Calculated properties

r2SCAN+U predicts that tetragonal VOF (P42/m) has a theoretical density of 4.36 g cm⁻³ and a ΔE vs. competing phases of -30 meV/atom. Measurements on VOF (rutile, P42/mnm) find a density of 4.46 g/cm³ (directly observed density).

r2SCAN predicts that Ba2MnH6 (Fm-3m) has a theoretical density of 4.47 g cm⁻³ and a cohesion energy of 2.84 eV per atom.